At the r2SCAN with HSE06 band edges level, a N antisite on the In site in indium mononitride shows an unpaired-spin count for q = +1 of 1.
According to r2SCAN with HSE06 band edges, a C-on-N substitution in BaZrN2 (space group #129) (2a position with (x, y, z) = (0.75, 0.25, 0)) has an unpaired-spin count for q = 0 of 1 and an unpaired-spin count for q = -1 of 0.00.